First-principles data

Task: estimate the r²SCAN+rVV10 result for monoclinic HfGe5N4O6 (Cm) (remark: doubtful: the cell and its end members may not have kept one structure).
Answer: ΔE_mix vs. Cmcm Hf3N2O3 and Cmcm Ge3N2O3 70.43 meV atom⁻¹

Task: estimate the MACE-MPA-0+D3(BJ) (machine-learned potential) result for orthorhombic Hf3Ge3N4O6 (Amm2) (remark: doubtful: the cell and its end members may not have kept one structure).
Answer: ΔE_mix vs. Cmcm Hf3N2O3 and Cmcm Ge3N2O3 135.6 meV atom⁻¹